Simulation summary

gaseous CH2=C=O⁻ (doublet, anion of: ketene) was studied in ωB97X-D3(BJ) (remark: the ion is at best metastable), where its shortest C–H bond length equals 1.083 Å, its max. C-H bond distance equals 1.097 Å, its r(C-C) equals 1.366 Å and its carbon–oxygen bond length equals 1.232 Å.
Within ωB97X-D3(BJ), gaseous Me2C=CH2⁺ (doublet, cation of: isobutene) is found to have a shortest C–H bond length of 1.085 Å, a max. C-H bond distance of 1.106 Å, a r_min(C–C bond) of 1.418 Å and a maximum carbon-carbon bond distance of 1.468 Å.
gaseous (SiMe2O)3⁺ (doublet, cation of: hexamethylcyclotrisiloxane) was studied in ωB97X-D3(BJ), where its shortest C–H bond length equals 1.096 Å, its max. C-H bond distance equals 1.104 Å, its shortest Si–C bond length equals 1.834 Å, its max. Si-C bond distance equals 2.183 Å, its shortest Si–O bond length equals 1.591 Å and its max. Si-O bond distance equals 1.710 Å.
gaseous NMe2⁻ (singlet, anion of: dimethylaminyl radical) was studied in ωB97X-D3(BJ), where its shortest C–H bond length equals 1.102 Å, its max. C-H bond distance equals 1.132 Å and its carbon–nitrogen bond length equals 1.415 Å.
Within ωB97X-D3(BJ), gaseous NEt3⁺ (doublet, cation of: triethylamine) is found to have a shortest C–H bond length of 1.098 Å, a max. C-H bond distance of 1.104 Å, a bond length d_C–C of 1.534 Å and a carbon–nitrogen bond length of 1.453 Å.
gaseous 1-C6H12 (name: 1-hexene) was studied in ωB97X-D3(BJ), where its shortest C–H bond length equals 1.094 Å, its max. C-H bond distance equals 1.106 Å, its r_min(C–C bond) equals 1.334 Å and its maximum carbon-carbon bond distance equals 1.535 Å.
gaseous PhNMe2⁺ (doublet, cation of: N,N-dimethylaniline) was studied in ωB97X-D3(BJ), where its shortest C–H bond length equals 1.090 Å, its max. C-H bond distance equals 1.100 Å, its shortest N–C bond length equals 1.346 Å, its max. N-C bond distance equals 1.468 Å, its r_min(C–C bond) equals 1.378 Å and its maximum carbon-carbon bond distance equals 1.436 Å.